rev-vdW-DF2 run on the reaction CH3CCH* → CH3CC* + H* on Co/Si-terminated CoSi2(110) finished: d_TS(C-H), breaking bond = 1.59 Å, magnitude of the imaginary vibrational wavenumber at the saddle point, slab kept rigid = 1269 cm-1, net Bader charge of the adsorbate at the transition state = -1.52 e, ZPE difference between transition state and initial state = -0.21 eV
rev-vdW-DF2 run on CH₃CH₂I* → CH₂CH₂I* + H* on Ir(111) already carrying 7.8 × 10¹⁴ Cl adatoms/cm², supercell area of 1.03 nm² (remark: the barrier may be too high, as the path starts above the reactants' lowest state; the layer rearranges into a higher form than its reference, and a lower one may exist; the search may have missed a lower arrangement of the layer) finished: d_TS(C-H), breaking bond = 1.67 Å, magnitude of the imaginary vibrational wavenumber at the saddle point, slab kept rigid = 617 cm-1, net Bader charge of the adsorbate at the transition state = 0.16 e, ZPE difference between transition state and initial state = -0.12 eV
rev-vdW-DF2 run on reaction Mo(CH2CHCH2)Cp(CO)2* + O* → Mo(cyclo[CCHCHCHCH])(CH2CHCH2)(CO)2* + OH* on Mo(110) precovered with 4.6 O per nm², supercell area of 1.75 nm² (remark: the barrier may be too high, as the path starts above the reactants' lowest state) finished: d_TS(C-H), breaking bond = 1.45 Å, TS H···O distance (bond formation) = 1.20 Å, magnitude of the imaginary vibrational wavenumber at the saddle point, slab kept rigid = 1262 cm-1, net Bader charge of the adsorbate at the transition state = -3.79 e, ZPE difference between transition state and initial state = -0.17 eV
rev-vdW-DF2 run on H loss from adsorbed Ni(CH₂CHCH₂)₂ to give Ni(CH₂CHCH₂)(CH₂CHCH)* and H* on the Al/Ni termination of NiAl(110) in the presence of preadsorbed Ni (22.4 atoms nm⁻²), supercell area of 0.94 nm² (remark: the surface itself rearranges) finished: d_TS(C-H), breaking bond = 1.78 Å, magnitude of the imaginary vibrational wavenumber at the saddle point, slab kept rigid = 595 cm-1, net Bader charge of the adsorbate at the transition state = -0.35 e, ZPE difference between transition state and initial state = -0.10 eV
rev-vdW-DF2 run on *Rh(CH₂CHCH₂)₃ → *Rh(CH₂CHCH₂)₂(CH₂CHCH) + *H over Rh(100) (remark: it probably has a faster way to split) finished: d_TS(C-H), breaking bond = 1.59 Å, magnitude of the imaginary vibrational wavenumber at the saddle point, slab kept rigid = 775 cm-1, net Bader charge of the adsorbate at the transition state = -0.37 e, ZPE difference between transition state and initial state = -0.12 eV
rev-vdW-DF2 run on reaction cyclo[CCHCHCHCH]* → cyclo[CCCHCHCH]* + H* on Al/Cu-terminated θ-CuAl₂(101) finished: d_TS(C-H), breaking bond = 1.67 Å, magnitude of the imaginary vibrational wavenumber at the saddle point, slab kept rigid = 725 cm-1, net Bader charge of the adsorbate at the transition state = -1.96 e, ZPE difference between transition state and initial state = -0.19 eV
rev-vdW-DF2 run on elementary step *CHOH → *COH + *H on the Si/Ti-terminated (131) facet of TiSi₂ (C54 structure, a < b < c) finished: d_TS(C-H), breaking bond = 1.65 Å, magnitude of the imaginary vibrational wavenumber at the saddle point, slab kept rigid = 1064 cm-1, net Bader charge of the adsorbate at the transition state = -1.46 e, ZPE difference between transition state and initial state = -0.13 eV
rev-vdW-DF2 run on dissociation of adsorbed CH₂CHCH₂ into adsorbed CH₂CHCH and H on Al(CH₃)-precovered Al/Rh-terminated RhAl(110) (4.0 Al(CH₃)/nm²), supercell area of 1.01 nm² finished: d_TS(C-H), breaking bond = 1.61 Å, magnitude of the imaginary vibrational wavenumber at the saddle point, slab kept rigid = 752 cm-1, net Bader charge of the adsorbate at the transition state = -0.60 e, ZPE difference between transition state and initial state = -0.16 eV
rev-vdW-DF2 run on bond cleavage in CH₃OH* to yield CH₂OH* and H* on Ru(10-15) with an acetylacetonate adlayer of 1.8 ligands nm⁻², 1.69 nm² cell, acac: acetylacetonate finished: d_TS(C-H), breaking bond = 1.49 Å, magnitude of the imaginary vibrational wavenumber at the saddle point, slab kept rigid = 879 cm-1, net Bader charge of the adsorbate at the transition state = 0.03 e, ZPE difference between transition state and initial state = -0.17 eV
rev-vdW-DF2 run on Ta(CH₃)₃Cl₂* → Ta(CH₂)(CH₃)₂Cl₂* + H* elementary reaction on Al-terminated Al₃Ta ((110) facet) with an H precoverage of 17.2 per nm², supercell area of 1.4 nm² (remark: the surface itself rearranges; the layer rearranges into a higher form than its reference, and a lower one may exist; the search may have missed a lower arrangement of the layer; may include a further rebuilding of the surface; a lower path may have been missed) finished: d_TS(C-H), breaking bond = 1.63 Å, magnitude of the imaginary vibrational wavenumber at the saddle point, slab kept rigid = 1217 cm-1, net Bader charge of the adsorbate at the transition state = -1.04 e, ZPE difference between transition state and initial state = -0.13 eV
rev-vdW-DF2 run on reaction Zr(CH3O)(MeCp)2(CH3)* → Zr(cyclo[C(CH2)CHCHCHCH])(CH3O)(MeCp)(CH3)* + H* on Al-terminated D023-ZrAl3(110) finished: d_TS(C-H), breaking bond = 1.64 Å, magnitude of the imaginary vibrational wavenumber at the saddle point, slab kept rigid = 1318 cm-1, net Bader charge of the adsorbate at the transition state = -1.03 e, ZPE difference between transition state and initial state = -0.19 eV
rev-vdW-DF2 run on cyclo[CH₂CH₂CHCHCHCHCHCH]* + * → cyclo[CH₂CHCHCHCHCHCHCH]* + H* on Al/Cu-terminated CuAl(001) of the η2 phase, Miller indices referred to axes with b < c < a finished: d_TS(C-H), breaking bond = 1.76 Å, magnitude of the imaginary vibrational wavenumber at the saddle point, slab kept rigid = 762 cm-1, net Bader charge of the adsorbate at the transition state = -1.77 e, ZPE difference between transition state and initial state = -0.22 eV